Calculated properties

| Crystal | System | Theory | Remark | Nuclear quadrupole coupling constant C_Q of ¹⁷O [MHz] | Asymmetry parameter of the nuclear quadrupole interaction |
|---|---|---|---|---|---|
| amorphous InGaZnO4 (a-InGaZnO4) | O atom (bonded to 2 In, 1 Ga and 1 Zn; 3.43 Å from the defect) at an O vacancy holding two H (charge +2; as one H on metal and a hydroxyl; the missing O was bonded to 1 In, 1 Ga and 1 Zn; nearest metals Zn at 1.9 Å, Ga at 2.0 Å, In at 2.5 Å, Ga at 2.7 Å and Ga at 3.1 Å) | r2SCAN | such values missed their lab check; a learned potential made the glass | 0.35 | 0.82 |